| Compound | Symmetry | Method | Bulk modulus K [GPa] |
|---|---|---|---|
| SrGe2 | R-3m | PET-OMAD-S (machine-learned potential) | 47 |
| orthorhombic Ta2Ru | Fmmm | MACE-MPA-0 (machine-learned potential) | 274 |